Calculated properties

When the reaction HCl(g) → Cl(surface) + 1/2 H2(g) on bare 2×2-reconstructed Si(111) containing adatoms and rest atoms, following chlorine adsorption to 7.8 × 10¹⁴ cm⁻² (lateral cell area of 1.53 nm²) is calculated with r2SCAN+rVV10 (remark: this method missed its lab check on metals; a rebuilt layer, which a real surface needn't reach), the ΔE<sub>r</sub> averaged over coverage from 0 to this value is -1.76 eV.
When the reaction 2 N(surface) + 3 H2O(g) → 3 O(surface) + 2 NH3(g) on initially bare GaN(10-10), after replacing 2 N by 3 O at 4.1 places per nm² (0.99 nm² cell) is calculated with RPBE//r2SCAN+rVV10 (remark: not checked against measurements), the ΔE<sub>r</sub> averaged over coverage from 0 to this value is -2.56 eV and the mean ΔE<sub>rxn</sub> from 3.0 nm⁻² up to this coverage is -2.30 eV.
We ran r2SCAN+rVV10 on the reaction H(surface) + 1/2 Br2(g) → Br(surface) + 1/2 H2(g) on H-passivated 4H-SiC(0001), one H per surface Si, after H→Br exchange of 9.2 atoms per nm² (lateral cell area of 0.98 nm²) (remark: this method missed its lab check on metals; a rebuilt layer, which a real surface needn't reach; on the hexagonally stacked one of this polytype's two terraces) and found that its ΔE<sub>r</sub> averaged over coverage from 0 to this value is -0.86 eV.